The etch step PF3(g) → F (on 1 Ga) + PF2 (on 1 As) (PF3 breaking its P-F bond) on clean GaAs(110) surface (1.35 nm² supercell) was studied in transition-state theory on rev-vdW-DF2//r²SCAN+rVV10 (remark: not checked against measurements), where its log₁₀[r(1 Torr, 25 °C)/s⁻¹] for reaction from the gas phase (r per free site) equals -3.1, its log₁₀[r(1 Torr, 250 °C)/s⁻¹] for reaction from the gas phase (r per free site) equals -1.1, its log₁₀[r(1 Torr, 600 °C)/s⁻¹] for reaction from the gas phase (r per free site) equals 0.1, its log10 of the forward rate constant (s⁻¹) at 25 °C, starting from the adsorbed reactant equals 3.3, its log10 of the forward rate constant (s⁻¹) at 250 °C, starting from the adsorbed reactant equals 7.1 and its log10 of the forward rate constant (s⁻¹) at 600 °C, starting from the adsorbed reactant equals 9.2.

Within transition-state theory on r²SCAN+rVV10, the reaction SiHCl3(g) → SiCl3* + H* (dissociative adsorption; SiCl3 goes to the Ge rest atom and H to the Ge adatom) at an adatom and the nearest rest atom (bare Ge and bare Ge) on clean Ge(111)-(2×2) adatom reconstruction (surface cell area 1.66 nm²) (remark: this method missed its lab check on barriers) is found to have a log10 of the gas-surface reaction rate in s⁻¹ per free site at a reactant gas pressure of 1 Torr and 300 °C of -0.8, a log10 of the gas-surface reaction rate in s⁻¹ per free site at a reactant gas pressure of 1 Torr and 400 °C of -0.5, a log10 of the gas-surface reaction rate in s⁻¹ per free site at a reactant gas pressure of 1 Torr and 500 °C of -0.3, a base-10 logarithm of the rate constant (s⁻¹) at 300 °C, with the adsorbed state as the initial state of 6.9, a base-10 logarithm of the rate constant (s⁻¹) at 400 °C, with the adsorbed state as the initial state of 7.6 and a base-10 logarithm of the rate constant (s⁻¹) at 500 °C, with the adsorbed state as the initial state of 8.1.

The reaction SiHCl3(g) → SiCl3* + H* (dissociative adsorption) at the two atoms of one dimer (bare Si and bare Si) on otherwise H-covered 3C-SiC(001)-2×1 (surface cell area 1.52 nm²) was studied in transition-state theory on HSE06-D3(BJ)//r²SCAN+rVV10 (remark: r2SCAN+rVV10 missed its lab check on barriers), where its log10 of the gas-surface reaction rate in s⁻¹ per free site at a reactant gas pressure of 1 Torr and 1100 °C equals 2.6, its log10 of the gas-surface reaction rate in s⁻¹ per free site at a reactant gas pressure of 1 Torr and 1350 °C equals 2.5, its log10 of the gas-surface reaction rate in s⁻¹ per free site at a reactant gas pressure of 1 Torr and 1600 °C equals 2.5, its base-10 logarithm of the rate constant (s⁻¹) at 1100 °C, with the adsorbed state as the initial state equals 11.0, its base-10 logarithm of the rate constant (s⁻¹) at 1350 °C, with the adsorbed state as the initial state equals 11.2 and its base-10 logarithm of the rate constant (s⁻¹) at 1600 °C, with the adsorbed state as the initial state equals 11.4.

The reaction NH3 → NH2* + H* (dissociative adsorption) on bare (101) surface of anatase TiO2 (1.16 nm² surface cell) was studied in transition-state theory on HSE06-D3(BJ)//r²SCAN+rVV10 (remark: r2SCAN+rVV10 missed its lab check on barriers), where its log10 of the pseudo-first-order rate constant (s⁻¹) for reaction of a free site with the gas at 1 Torr and 400 °C equals 1.7, its log_10 k(100 °C) for barrier crossing by the adsorbed reactant (k in s⁻¹) equals -4.7, its log_10 k(200 °C) for barrier crossing by the adsorbed reactant (k in s⁻¹) equals -1.2, its log_10 k(300 °C) for barrier crossing by the adsorbed reactant (k in s⁻¹) equals 1.1 and its log_10 k(400 °C) for barrier crossing by the adsorbed reactant (k in s⁻¹) equals 2.7.

The etch step (*O)SiF3 + H2O(g) → *OH + SiF3(OH)(g) (H2O breaking the last Si-O back bond; once the site has reacted with 2 HF) on amorphous SiO2 with a free OH density of 1.4 nm⁻² (at the Si atom initially coordinated to three F at 1.56, 1.57 and 1.58 Å and one O at 1.59 Å, breaking the 1.59 Å bond, 1.45 nm² supercell) was studied in transition-state theory on RPBE//r²SCAN+rVV10 (remark: r2SCAN+rVV10 missed its lab check on barriers; a higher saddle may lie on the way; one patch of a glass that a learned potential made; one site of one small amorphous model; the surface is metastable, as it has a lower form), where its log₁₀[r(1 Torr, 25 °C)/s⁻¹] for reaction from the gas phase (r per free site) equals -17.7, its log₁₀[r(1 Torr, 250 °C)/s⁻¹] for reaction from the gas phase (r per free site) equals -9.5 and its log₁₀[r(1 Torr, 600 °C)/s⁻¹] for reaction from the gas phase (r per free site) equals -5.0.

The etch step CF4(g) → CF3 (near the surface, with no covalent bond to it) + F (on 1 Ga) (CF4 breaking its C-F bond) on clean GaP(110) (surface unit cell of 1.25 nm²) was studied in transition-state theory on HSE06-D3(BJ)//r²SCAN+rVV10 (remark: not checked against measurements; a spin crossing wasn't calculated), where its log10 of the rate of passing over the activation barrier in s⁻¹ per available site, gas reactant at 1 Torr, 25 °C equals -34.6, its log10 of the rate of passing over the activation barrier in s⁻¹ per available site, gas reactant at 1 Torr, 250 °C equals -18.0, its log10 of the rate of passing over the activation barrier in s⁻¹ per available site, gas reactant at 1 Torr, 600 °C equals -8.9, its base-10 logarithm of the forward rate constant in s⁻¹ at 25 °C, with the adsorbed state as the initial state equals -27.1 and its base-10 logarithm of the forward rate constant in s⁻¹ at 250 °C, with the adsorbed state as the initial state equals -9.6.

The reaction O-SnI3* + H2O → O-SnI2(OH)* + HI (co-reactant's ligand exchange; following O-H* + SnI4 → O-SnI3* + HI; the grafted Sn is bonded to two O of the surface; one surface proton has also moved) on hydroxylated wurtzite ZnO(0001) with 5.6 bridging OH/nm² (surface cell area 1.08 nm²) was studied in transition-state theory on HSE06-D3(BJ)//r²SCAN+rVV10 (remark: r2SCAN+rVV10 missed its lab check on barriers; other bonds change too; the barrier may be largely the molecule's release from another site; the polar slab has an unscreened field; the saddle may be that of another motion), where its log10 of the gas-surface reaction rate in s⁻¹ per free site at a reactant gas pressure of 1 Torr and 300 °C equals -12.1, its log10 of the gas-surface reaction rate in s⁻¹ per free site at a reactant gas pressure of 1 Torr and 400 °C equals -9.9, its base-10 logarithm of the rate constant (s⁻¹) at 100 °C, with the adsorbed state as the initial state equals -24.9, its base-10 logarithm of the rate constant (s⁻¹) at 200 °C, with the adsorbed state as the initial state equals -16.8, its base-10 logarithm of the rate constant (s⁻¹) at 300 °C, with the adsorbed state as the initial state equals -11.5 and its base-10 logarithm of the rate constant (s⁻¹) at 400 °C, with the adsorbed state as the initial state equals -7.7.

The ligand transfer F* + SiHCl(CH3)2 → H* + SiFCl(CH3)2, which hands H to a top Mg atom (originally bonded to 5 F) on MgF2(110) (surface unit cell of 1.58 nm²) was studied in transition-state theory on HSE06-D3(BJ)//r²SCAN+rVV10 (remark: r2SCAN+rVV10 missed its lab check on barriers; a lower path may exist; the barrier may be largely the molecule's release from another site; the products lie above the transition state), where its log10 of the rate of passing over the activation barrier in s⁻¹ per available site, gas reactant at 1 Torr, 250 °C equals -5.5, its log10 of the rate of passing over the activation barrier in s⁻¹ per available site, gas reactant at 1 Torr, 350 °C equals -4.5, its base-10 logarithm of the forward rate constant in s⁻¹ at 150 °C, with the adsorbed state as the initial state equals -6.9, its base-10 logarithm of the forward rate constant in s⁻¹ at 250 °C, with the adsorbed state as the initial state equals -3.3 and its base-10 logarithm of the forward rate constant in s⁻¹ at 350 °C, with the adsorbed state as the initial state equals -0.8.

The reaction H2S(g) → SH* + H* (dissociative adsorption; SH goes to the In atom and H to the As atom) at a threefold atom at the trench's edge and the dimer atom that it bears (bare In and bare As) on clean InAs(001) β2(2×4) (surface cell area 2.96 nm²) was studied in transition-state theory on HSE06-D3(BJ)//r²SCAN+rVV10 (remark: r2SCAN+rVV10 missed its lab check on barriers), where its log10 of the gas-surface reaction rate in s⁻¹ per free site at a reactant gas pressure of 1 Torr and 400 °C equals 2.5, its log10 of the gas-surface reaction rate in s⁻¹ per free site at a reactant gas pressure of 1 Torr and 550 °C equals 2.6, its log10 of the gas-surface reaction rate in s⁻¹ per free site at a reactant gas pressure of 1 Torr and 700 °C equals 2.7, its base-10 logarithm of the rate constant (s⁻¹) at 400 °C, with the adsorbed state as the initial state equals 7.3, its base-10 logarithm of the rate constant (s⁻¹) at 550 °C, with the adsorbed state as the initial state equals 8.2 and its base-10 logarithm of the rate constant (s⁻¹) at 700 °C, with the adsorbed state as the initial state equals 8.9.

Within transition-state theory on HSE06-D3(BJ)//r²SCAN+rVV10, the reaction C3H8(g) → CH(CH3)2* + H* (dissociative adsorption; CH(CH3)2 goes to the Al adatom and H to the N rest atom) at an adatom and the nearest rest atom (bare Al and bare N) on clean AlN(000-1)-2×2 with Al adatoms (1.00 nm² cell) (remark: r2SCAN+rVV10 missed its lab check on barriers) is found to have a log10 of the gas-surface reaction rate in s⁻¹ per free site at a reactant gas pressure of 1 Torr and 1100 °C of 0.7, a log10 of the gas-surface reaction rate in s⁻¹ per free site at a reactant gas pressure of 1 Torr and 1350 °C of 1.0, a log10 of the gas-surface reaction rate in s⁻¹ per free site at a reactant gas pressure of 1 Torr and 1600 °C of 1.2, a base-10 logarithm of the rate constant (s⁻¹) at 1100 °C, with the adsorbed state as the initial state of 9.0, a base-10 logarithm of the rate constant (s⁻¹) at 1350 °C, with the adsorbed state as the initial state of 9.6 and a base-10 logarithm of the rate constant (s⁻¹) at 1600 °C, with the adsorbed state as the initial state of 10.0.

Within transition-state theory on rev-vdW-DF2//r²SCAN+rVV10, the reaction NH3(g) + CH3* → NH2* + CH4(g) (exchange with a surface group; the molecule's H atom bonds to the surface group's C atom, and the rest of the molecule stays on the surface) at a surface B atom next to N on GaN (10-10) surface, otherwise clean (adjacent N-H group, surface supercell of 1.32 nm²) (remark: not checked against measurements) is found to have a log10 of the gas-surface reaction rate in s⁻¹ per free site at a reactant gas pressure of 1 Torr and 700 °C of 0.9, a log10 of the gas-surface reaction rate in s⁻¹ per free site at a reactant gas pressure of 1 Torr and 900 °C of 1.3, a log10 of the gas-surface reaction rate in s⁻¹ per free site at a reactant gas pressure of 1 Torr and 1100 °C of 1.6, a base-10 logarithm of the rate constant (s⁻¹) at 700 °C, with the adsorbed state as the initial state of 4.7, a base-10 logarithm of the rate constant (s⁻¹) at 900 °C, with the adsorbed state as the initial state of 6.2 and a base-10 logarithm of the rate constant (s⁻¹) at 1100 °C, with the adsorbed state as the initial state of 7.3.

The reaction GeCl2(g) + H* → GeHCl2* (insertion in a surface bond) at a surface Si atom on Si(111):H (surface cell area 1.15 nm²) was studied in transition-state theory on r²SCAN+rVV10 (remark: not checked against measurements), where its log10 of the gas-surface reaction rate in s⁻¹ per free site at a reactant gas pressure of 1 Torr and 400 °C equals -3.8, its log10 of the gas-surface reaction rate in s⁻¹ per free site at a reactant gas pressure of 1 Torr and 600 °C equals -2.6, its log10 of the gas-surface reaction rate in s⁻¹ per free site at a reactant gas pressure of 1 Torr and 800 °C equals -1.8, its log10 of the gas-surface reaction rate in s⁻¹ per free site at a reactant gas pressure of 1 Torr and 1000 °C equals -1.2, its base-10 logarithm of the rate constant (s⁻¹) at 400 °C, with the adsorbed state as the initial state equals 4.5 and its base-10 logarithm of the rate constant (s⁻¹) at 600 °C, with the adsorbed state as the initial state equals 6.2.

The reaction O-GaEt2* + H2O2 → O-GaEt(OEt)* + H2O (oxidant's insertion; following O-H* + GaEt3 → O-GaEt2* + C2H6; the grafted Ga is bonded to one O and one OH of the surface) on hydroxylated β-Ga2O3(010) with a terminal-OH coverage of 5.8 per nm² and a bridging-OH coverage of 5.8 per nm² (surface cell area 1.37 nm²) was studied in transition-state theory on RPBE//r²SCAN+rVV10 (remark: not checked against measurements; a higher saddle may lie on the way; a lower path may exist; a structure isn't fully relaxed; the barrier may be largely the molecule's release from another site), where its log10 of the gas-surface reaction rate in s⁻¹ per free site at a reactant gas pressure of 1 Torr and 200 °C equals -7.9, its log10 of the gas-surface reaction rate in s⁻¹ per free site at a reactant gas pressure of 1 Torr and 300 °C equals -6.3, its log10 of the gas-surface reaction rate in s⁻¹ per free site at a reactant gas pressure of 1 Torr and 400 °C equals -5.1 and its base-10 logarithm of the rate constant (s⁻¹) at 100 °C, with the adsorbed state as the initial state equals 0.0.

Within transition-state theory on RPBE//r²SCAN+rVV10, the etch step (*Ge)(*Si)(*SiF)GeF + HF(g) → (*Si)(*SiF)GeF2 + *GeH (HF breaking the Ge-Ge back bond) on Si0.5Ge0.5(100)-(2×1):F (one F per dimer atom) (reacting Ge (pre-reaction bonds Ge–F 1.75, Ge–Si 2.40/2.47, Ge–Ge 2.43 Å), 2.43 Å bond broken, 1.22 nm² slab cell) (remark: r2SCAN+rVV10 missed its lab check on barriers; one random arrangement of the alloy) is found to have a log₁₀[r(1 Torr, 25 °C)/s⁻¹] for reaction from the gas phase (r per free site) of -23.2, a log₁₀[r(1 Torr, 250 °C)/s⁻¹] for reaction from the gas phase (r per free site) of -12.0 and a log₁₀[r(1 Torr, 600 °C)/s⁻¹] for reaction from the gas phase (r per free site) of -5.9.

The etch step CH2F2(g) → CH2F (on 1 P) + F (on 1 In) (CH2F2 breaking its C-F bond) on clean InP(110) (surface unit cell of 1.47 nm²) was studied in transition-state theory on r²SCAN+rVV10 (remark: not checked against measurements), where its log10 of the rate of passing over the activation barrier in s⁻¹ per available site, gas reactant at 1 Torr, 25 °C equals -6.2, its log10 of the rate of passing over the activation barrier in s⁻¹ per available site, gas reactant at 1 Torr, 250 °C equals -2.8, its log10 of the rate of passing over the activation barrier in s⁻¹ per available site, gas reactant at 1 Torr, 600 °C equals -0.8, its base-10 logarithm of the forward rate constant in s⁻¹ at 25 °C, with the adsorbed state as the initial state equals -2.2, its base-10 logarithm of the forward rate constant in s⁻¹ at 250 °C, with the adsorbed state as the initial state equals 3.8 and its base-10 logarithm of the forward rate constant in s⁻¹ at 600 °C, with the adsorbed state as the initial state equals 7.0.

The reaction Si2H6(g) + H* → SiH3* + SiH4(g) (exchange with a surface group; the molecule's Si atom gives one of its own H atoms to the leaving group, and takes the surface's) at a surface Sn atom next to Ge on Ge(001)-(2×1)-H surface (surface cell area 2.56 nm²) was studied in transition-state theory on rev-vdW-DF2//r²SCAN+rVV10 (remark: not checked against measurements), where its log10 of the gas-surface reaction rate in s⁻¹ per free site at a reactant gas pressure of 1 Torr and 300 °C equals -10.4, its log10 of the gas-surface reaction rate in s⁻¹ per free site at a reactant gas pressure of 1 Torr and 400 °C equals -8.4, its log10 of the gas-surface reaction rate in s⁻¹ per free site at a reactant gas pressure of 1 Torr and 500 °C equals -7.0, its base-10 logarithm of the rate constant (s⁻¹) at 300 °C, with the adsorbed state as the initial state equals -2.1, its base-10 logarithm of the rate constant (s⁻¹) at 400 °C, with the adsorbed state as the initial state equals 0.1 and its base-10 logarithm of the rate constant (s⁻¹) at 500 °C, with the adsorbed state as the initial state equals 1.8.

The ligand transfer F* + SiCl(CH3)3 → Cl* + SiF(CH3)3, which hands Cl to a top Al atom (originally bonded to 2 O and 2 F) on amorphous Al2O3 (7.2 F nm⁻²) (surface unit cell of 1.11 nm²) was studied in transition-state theory on ωB97M-V//r²SCAN+rVV10 (remark: r2SCAN+rVV10 missed its lab check on barriers; one patch of a glass that a learned potential made; the barrier may be largely the molecule's release from another site; the surface is metastable, as it has a lower form), where its log10 of the rate of passing over the activation barrier in s⁻¹ per available site, gas reactant at 1 Torr, 150 °C equals -2.5, its log10 of the rate of passing over the activation barrier in s⁻¹ per available site, gas reactant at 1 Torr, 250 °C equals -2.0, its log10 of the rate of passing over the activation barrier in s⁻¹ per available site, gas reactant at 1 Torr, 350 °C equals -1.7, its base-10 logarithm of the forward rate constant in s⁻¹ at 150 °C, with the adsorbed state as the initial state equals -0.1, its base-10 logarithm of the forward rate constant in s⁻¹ at 250 °C, with the adsorbed state as the initial state equals 2.1 and its base-10 logarithm of the forward rate constant in s⁻¹ at 350 °C, with the adsorbed state as the initial state equals 3.6.

Within transition-state theory on HSE06-D3(BJ)//r²SCAN+rVV10, the etch step (*N)SiF3 + Cl2(g) → *NCl + SiClF3(g) (Cl2 breaking the last Si-N back bond; once the site has reacted with 2 HF; the site also has a dative bond) on β-Si3N4(0001) slab capped with 6.0 NH2/nm² and 6.0 NH/nm² (1.50 nm² supercell) (remark: r2SCAN+rVV10 missed its lab check on barriers; a higher saddle may lie on the way; a lower path may exist; other bonds change too; the reference surface relaxed to a lower form) is found to have a log₁₀[r(1 Torr, 25 °C)/s⁻¹] for reaction from the gas phase (r per free site) of -15.8, a log₁₀[r(1 Torr, 250 °C)/s⁻¹] for reaction from the gas phase (r per free site) of -8.1, a log₁₀[r(1 Torr, 600 °C)/s⁻¹] for reaction from the gas phase (r per free site) of -3.9, a log10 of the forward rate constant (s⁻¹) at 25 °C, starting from the adsorbed reactant of -11.8, a log10 of the forward rate constant (s⁻¹) at 250 °C, starting from the adsorbed reactant of -1.7 and a log10 of the forward rate constant (s⁻¹) at 600 °C, starting from the adsorbed reactant of 3.7.

The ligand transfer F* + SiCl3(CH3) → Cl* + SiFCl2(CH3), which hands Cl to a top Ga atom (originally bonded to 5 F) on GaF3(01-12) at its fivefold site (2.01 nm² cell) was studied in transition-state theory on RPBE//r²SCAN+rVV10 (remark: r2SCAN+rVV10 missed its lab check on barriers), where its log10 of the rate of passing over the activation barrier in s⁻¹ per available site, gas reactant at 1 Torr, 150 °C equals -11.6, its log10 of the rate of passing over the activation barrier in s⁻¹ per available site, gas reactant at 1 Torr, 250 °C equals -9.4 and its log10 of the rate of passing over the activation barrier in s⁻¹ per available site, gas reactant at 1 Torr, 350 °C equals -7.9.

Within transition-state theory on rev-vdW-DF2//r²SCAN+rVV10, the ligand transfer F* + HBr → Br* + HF, which hands Br to the added Zr atom (originally bonded to 6 F) on β-ZrF4(100) with one added ZrF4 unit (1.54 nm² cell) (remark: r2SCAN+rVV10 missed its lab check on barriers; the products lie above the transition state) is found to have a log10 of the rate of passing over the activation barrier in s⁻¹ per available site, gas reactant at 1 Torr, 150 °C of 2.3, a log10 of the rate of passing over the activation barrier in s⁻¹ per available site, gas reactant at 1 Torr, 250 °C of 2.3, a log10 of the rate of passing over the activation barrier in s⁻¹ per available site, gas reactant at 1 Torr, 350 °C of 2.2, a base-10 logarithm of the forward rate constant in s⁻¹ at 150 °C, with the adsorbed state as the initial state of 8.8, a base-10 logarithm of the forward rate constant in s⁻¹ at 250 °C, with the adsorbed state as the initial state of 9.6 and a base-10 logarithm of the forward rate constant in s⁻¹ at 350 °C, with the adsorbed state as the initial state of 10.1.

Within transition-state theory on r²SCAN+rVV10, the reaction N2H4(g) → NH2* + NH2* (dissociative adsorption; NH2 goes to the N atom and NH2 to the In atom) at two top atoms that face each other across a trough (bare In and bare N) on clean InN (10-10) (surface cell area 1.61 nm²) (remark: this method missed its lab check on barriers; a barrierless path may exist) is found to have a log10 of the gas-surface reaction rate in s⁻¹ per free site at a reactant gas pressure of 1 Torr and 550 °C of 1.7, a log10 of the gas-surface reaction rate in s⁻¹ per free site at a reactant gas pressure of 1 Torr and 700 °C of 1.9, a base-10 logarithm of the rate constant (s⁻¹) at 400 °C, with the adsorbed state as the initial state of -0.2, a base-10 logarithm of the rate constant (s⁻¹) at 550 °C, with the adsorbed state as the initial state of 2.5 and a base-10 logarithm of the rate constant (s⁻¹) at 700 °C, with the adsorbed state as the initial state of 4.4.

Within transition-state theory on HSE06-D3(BJ)//r²SCAN+rVV10, the etch step CF4(g) → CF3 (on 1 Mg and 1 O) + F (on 1 Mg), with the surface's Mg-O parted (CF4 breaking its C-F bond) on clean MgO(100) surface (1.41 nm² supercell) (remark: not checked against measurements; a lower path may exist) is found to have a log₁₀[r(1 Torr, 25 °C)/s⁻¹] for reaction from the gas phase (r per free site) of -38.0, a log₁₀[r(1 Torr, 250 °C)/s⁻¹] for reaction from the gas phase (r per free site) of -21.0, a log₁₀[r(1 Torr, 600 °C)/s⁻¹] for reaction from the gas phase (r per free site) of -11.7, a log10 of the forward rate constant (s⁻¹) at 25 °C, starting from the adsorbed reactant of -30.8 and a log10 of the forward rate constant (s⁻¹) at 250 °C, starting from the adsorbed reactant of -12.5.

The etch step SF6(g) → 2 F (each on 1 Ni) + SF4 (on 1 Ni), where the SF4 is held only through its F, with no bond from its S to the surface (SF6 breaking its S-F bond) on clean NiO(100) (surface unit cell of 1.38 nm²) was studied in transition-state theory on RPBE//r²SCAN+rVV10 (remark: not checked against measurements; a barrierless path may exist; a spin crossing wasn't calculated; a structure isn't fully relaxed; its electronic state is in doubt; no Hubbard U), where its log10 of the rate of passing over the activation barrier in s⁻¹ per available site, gas reactant at 1 Torr, 25 °C equals -3.2, its log10 of the rate of passing over the activation barrier in s⁻¹ per available site, gas reactant at 1 Torr, 250 °C equals -0.1 and its log10 of the rate of passing over the activation barrier in s⁻¹ per available site, gas reactant at 1 Torr, 600 °C equals 1.9.

The etch step (*N)(*O)2SiF + HF(g) → (*N)(*O)SiF2 + *OH (HF breaking the Si-O back bond, with a neighbouring group of the surface as the proton's relay) on a-Si2N2O with coverages of 1.7 nm⁻² for NH2, 3.4 nm⁻² for OH and 3.4 nm⁻² for NH (Si with F at 1.59 Å, O at 1.62 and 1.62 Å and N at 1.70 Å in the initial state, 1.62 Å bond ruptured, 1.18 nm² per cell) was studied in transition-state theory on r²SCAN+rVV10 (remark: this method missed its lab check on barriers; its edge-sharing tetrahedra may be unusually reactive; one patch of a glass that a learned potential made; one site of one small amorphous model; the saddle may be that of another motion; the surface is metastable, as it has a lower form), where its log₁₀[r(1 Torr, 250 °C)/s⁻¹] for reaction from the gas phase (r per free site) equals -8.0, its log₁₀[r(1 Torr, 600 °C)/s⁻¹] for reaction from the gas phase (r per free site) equals -3.6, its log10 of the forward rate constant (s⁻¹) at 25 °C, starting from the adsorbed reactant equals -19.4, its log10 of the forward rate constant (s⁻¹) at 250 °C, starting from the adsorbed reactant equals -5.5 and its log10 of the forward rate constant (s⁻¹) at 600 °C, starting from the adsorbed reactant equals 1.9.